Simulation summary

With DFT (r2SCAN), we obtain for wurtzite Al0.67Sc0.33N with Ca on 2.08% of the cation sites and Si on 2.08% of the cation sites (stress-free, one quasi-random Al30Sc16SiCaN48 cell, single domain) (remark: not checked against measurements) an elastic stiffness coefficient c11 (Voigt notation) of 303 GPa, an elastic stiffness coefficient c12 (Voigt notation) of 143 GPa, an elastic stiffness coefficient c13 (Voigt notation) of 130 GPa, an elastic stiffness coefficient c33 (Voigt notation) of 210 GPa and an elastic stiffness coefficient c44 (Voigt notation) of 99 GPa.
With r2SCAN+rVV10, we obtain for wurtzite GaN alloyed with Sc at 41.7% of the cation sites ((0001) film, -1% biaxial strain, one Ga₂₈Sc₂₀N₄₈ SQS, single-domain) (remark: not checked against measurements) an elastic stiffness coefficient c11 (Voigt notation) of 282 GPa, an elastic stiffness coefficient c12 (Voigt notation) of 148 GPa, an elastic stiffness coefficient c13 (Voigt notation) of 132 GPa, an elastic stiffness coefficient c33 (Voigt notation) of 228 GPa and an elastic stiffness coefficient c44 (Voigt notation) of 70 GPa.
With DFT (PBEsol), we obtain for polar o-Hf₀.₅Zr₀.₅O₂ with 6.25% of the cations replaced by Gd and 1.56% of the O sites left vacant as compensation (ε_biax = +1%, (111) film, one Hf₁₅Zr₁₅Gd₂O₆₃ SQS, monodomain, axes: 1 long, 3 along P (P = 0 in fluorite)) (remark: not checked against measurements) an elastic stiffness coefficient c11 (Voigt notation) of 330 GPa, an elastic stiffness coefficient c22 (Voigt notation) of 360 GPa, an elastic stiffness coefficient c33 (Voigt notation) of 357 GPa, an elastic stiffness coefficient c23 (Voigt notation) of 118 GPa, an elastic stiffness coefficient c13 (Voigt notation) of 101 GPa and an elastic stiffness coefficient c12 (Voigt notation) of 128 GPa.
Calculations on wurtzite AlN alloyed with In at 50% of the cation sites (stress-free, Al₂₄In₂₄N₄₈ SQS supercell, one configuration, monodomain) with r2SCAN+rVV10 (remark: not checked against measurements) yield an elastic stiffness coefficient c11 (Voigt notation) of 296 GPa, an elastic stiffness coefficient c12 (Voigt notation) of 127 GPa, an elastic stiffness coefficient c13 (Voigt notation) of 103 GPa, an elastic stiffness coefficient c33 (Voigt notation) of 301 GPa and an elastic stiffness coefficient c44 (Voigt notation) of 77 GPa.
With DFT-LDA, we obtain for wurtzite-structure AlN ((0001) film, 0% biaxial strain, single-domain) (remark: not checked against measurements) an elastic stiffness coefficient c11 (Voigt notation) of 397 GPa, an elastic stiffness coefficient c12 (Voigt notation) of 144 GPa, an elastic stiffness coefficient c13 (Voigt notation) of 112 GPa, an elastic stiffness coefficient c33 (Voigt notation) of 371 GPa and an elastic stiffness coefficient c44 (Voigt notation) of 116 GPa.
Calculations on Zr-doped Pca21 HfO₂, 75% of cation sites, with (010)-layered dopants occupying adjacent cation planes in sequence (zero stress, Zr₂₄Hf₈O₆₄ supercell, single domain, axis 1 ∥ long axis, axis 3 ∥ P (fluorite reference)) with DFT-LDA (remark: not checked against measurements) yield an elastic stiffness coefficient c11 (Voigt notation) of 412 GPa, an elastic stiffness coefficient c22 (Voigt notation) of 401 GPa, an elastic stiffness coefficient c33 (Voigt notation) of 380 GPa, an elastic stiffness coefficient c23 (Voigt notation) of 135 GPa, an elastic stiffness coefficient c13 (Voigt notation) of 131 GPa and an elastic stiffness coefficient c12 (Voigt notation) of 169 GPa.
With DFT (r2SCAN), we obtain for wurtzite AlN with Mg on 16.7% of the cation sites and Ti on 16.7% of the cation sites ((0001) film at -3% biaxial strain, one quasi-random Al32Mg8Ti8N48 cell, single domain) (remark: not checked against measurements) an elastic stiffness coefficient c11 (Voigt notation) of 371 GPa, an elastic stiffness coefficient c12 (Voigt notation) of 169 GPa, an elastic stiffness coefficient c13 (Voigt notation) of 123 GPa, an elastic stiffness coefficient c33 (Voigt notation) of 347 GPa and an elastic stiffness coefficient c44 (Voigt notation) of 86 GPa.
Calculations on Sc-doped, O-deficient Pca2_1 HfO₂ with Sc on 6.25% of cation sites and O vacancies on 1.56% (charge-compensating) plus 3.12% (uncompensated) of the O sites (mechanically free, single Hf₃₀Sc₂O₆₁ SQS, monodomain, long axis as 1, polarization as 3, sign of P taken from the fluorite reference) with DFT-LDA (remark: not checked against measurements) yield an elastic stiffness coefficient c11 (Voigt notation) of 398 GPa, an elastic stiffness coefficient c22 (Voigt notation) of 386 GPa, an elastic stiffness coefficient c33 (Voigt notation) of 375 GPa, an elastic stiffness coefficient c23 (Voigt notation) of 135 GPa, an elastic stiffness coefficient c13 (Voigt notation) of 132 GPa and an elastic stiffness coefficient c12 (Voigt notation) of 165 GPa.